Calculated properties

r2SCAN predicts that an O atom (bonded to 2 In and 2 Zn; 3.75 Å from the defect) at interstitial H (charge -1; as H on metal; nearest metals Ga at 1.6 Å, Zn at 1.8 Å, Zn at 2.9 Å, Ga at 3.1 Å and Zn at 3.5 Å) in glassy InGaZnO4 (remark: such values missed their lab check; a learned potential made the glass; usually not the lowest form at this charge; includes a lasting rearrangement of the glass) has an oxygen-17 quadrupolar coupling C_Q of -3.19 MHz and a η_Q of 0.81.